Simulation summary

| compound | system | method | remark | segregation energy from substitutional solution in the RhAl bulk (negative when the solute is bound) [eV] |
|---|---|---|---|---|
| S substituting for Rh at the Σ3 (111)[1-10] symmetric tilt grain boundary in RhAl with the CsCl structure | substitutional at the most open Rh site, one solute per 0.61 nm² | DFT-r2SCAN | not checked against measurements; the solute relaxes over 1 Å off that site | -1.51 |